Crystal; Symmetry; Case; Functional; Computed band gap [eV]; experiment
C10H12O8; P-1, No. 2; at 1 GPa; HSE06+D3; 4.6; -
SrMg2Ti2O7; P1, No. 1; -; TASK; 3.0; -
Li2WF6; P-31m, No. 162; P-31m configuration, 33% heteroatomic pairs; GGA-PBEsol; 0.0; -
Na2Se5; C2/m, No. 12; [001]–[010] shear strain: +0.75%; GW (G0W0 from HSE06); 1.5; -
PF5; P4/n; -; optB88-vdW; 5.8; -
Li (lithium); Fm-3m, No. 225; -; r2SCAN-L; 0.0; Li (phase not stated): band gap = 0 eV (a metal, no gap)
EuNiGa6; P4/mmm, No. 123; -; r2SCAN+SOC; 0.0; -
SnO (tin monoxide); Pmn21, No. 31; ε_biax = -0.5% in the (100) plane; RS-DDH; 2.1; unstrained SnO (P4/nmm): band gap = 0.7 eV
BaSnS3; Cmcm, No. 63; -; HSE12+SOC; 1.2; -
Mg2Zn3S4Te; R3m, No. 160; -; M08-SO; 2.9; -
TlVF8; Amm2, No. 38; uniaxial strain ε = -1% along [001]; HSE06 hybrid DFT; 3.2; -
K2In2S3Te; C2, No. 5; ε_biax = -1% in the (010) plane; MGGAC; 3.0; -
MgZrZn; P4/nmm, No. 129; keeping the MgZrAg lattice; HSE06 hybrid DFT; 0.0; -
C8H6S2; P21/c, No. 14; -; DD-r2SCANH; 4.8; -
Y2WMoGe2C; Cm, No. 8; -; r2SCAN meta-GGA; 0.0; -
Rb2Ag2HfO4; C222; -; evGW0@PBEsol; 2.4; -